Computed values

Formula; Space group; Case; Functional; Remark; Work function φ [eV]
HfPd₅In₄(101); P4/mmm; 9.7 Å thin film; vdW-DF3-opt1; -; 4.71
Ag5Se2S; Imm2; (100) surface, 8.8 Å film; DFT (r2SCAN); doubtful: the cells may differ in a second way, such as a distortion that only some of them made, so their differences needn't come from the stated change; 5.44
Mg₅HfAu₆(100); C2/m; 13.9 Å thin film; hybrid DFT (HSE06); -; 4.11
TiNbMo₂N₄(112̄0); P6̄m2; 4.3 Å thin film; DFT (PBEsol); -; 3.78
Ti₂RuAu(110); P4/mmm; 8.6 Å thin film; BEEF-vdW; -; 4.46
Mn2ZnC; R3m; (11-20) surface, 8.4 Å film; DFT (LDA); -; 4.16
HfCrP; -; thin film exposing the (001) face, thickness ≈ 8 Å, Nb substituted for the outermost Hf; mBEEF; doubtful; 4.13
Sc₂SbSe(100); Pnma; 16.9 Å thin film; DFT (r2SCAN); -; 4.19
YbPb(101); P4/mmm; 13.8 Å thin film; hybrid DFT (HSE06); -; 3.49
K₂NaZnF₆(110); Fm3̄m; 8.8 Å thin film; DFT (r2SCAN); -; 7.87
WSnS₂Te₂; Cm; freestanding sheet, 3L; DFT (LDA); doubtful; 5.51
Ga₃Al₂P₄Sb(010); Imm2; 5.9 Å thin film; DFT (r2SCAN); doubtful; 4.94
SrCa3Zn2; P4mm; (110) surface, 7.9 Å film; DFT (PBEsol); -; 2.90
Y₆In₂N(111); Fm3̄m; 5.5 Å thin film; DFT (r2SCAN); -; 3.72
Ca₄Zn₃Sn(101̄0); R3̄m; 7.5 Å thin film; DFT (r2SCAN); -; 3.01
Zr3Fe; P4/mmm; (110) surface, 4.5 Å film; DFT (PBEsol); -; 3.81
PtTe; -; (101) film, about 14 Å thick, with O for the outermost Te; BEEF-vdW; -; 5.56
Ca₃Mg₄(101); I4/mmm; 7.4 Å thin film; WC; -; 2.14
CuSnSb(110); F4̄3m; 6.9 Å thin film; DFT (PBEsol); doubtful; 4.35
Mg₄GaSn; -; thin film exposing the (101) face, ~11 Å thick ({111} of the parent cubic lattice), outermost Mg replaced by Cd; DFT (PBEsol); -; 4.34
Pd₂Au₃In₂(001); C2/m; 13.2 Å thin film; DFT (PBEsol); -; 4.78
Pd₄Ni; -; thin film exposing the (001) face, ~9 Å thick ({100} of the parent cubic lattice), outermost Pd replaced by Li; PBEsol+SOC; -; 2.98
Sr₄Zn(101); I4/m; 11.2 Å thin film; BEEF-vdW; -; 2.64
Sc₄RhGa₃; -; thin film exposing the (110) face, thickness ≈ 9 Å, Sn substituted for the outermost Ga; DFT (PBEsol); -; 4.23